Computed values

When the exchange of a solute Mo atom with a neighboring Ru vacancy in hexagonal ruthenium in No. 194 (jump vector (1, 1, 0) in fractional coordinates, jump length 2.7 Å) is calculated with LAK + a wind-force scattering model (remark: the same calculation in r2SCAN missed its lab check; its sign is often wrong in transition metals), the electron-wind coefficient K = Z*_wind ρ for current along the jump (negative for a push along the electron flow) is 175 uOhm cm.